DFT results

crystal & case & method & remark & quadrupole coupling C_Q of ¹⁷O [MHz] \\
\hline
non-crystalline In-Ga oxide of metal composition In:Ga = 1:1 & O atom (bonded to 3 In and 1 Ga at 1.97 to 2.20 Å), defect-free, melt-quenched sample 8 & HSE06 on r2SCAN geometries & such values missed their lab check; a learned potential made the glass & -2.33 \\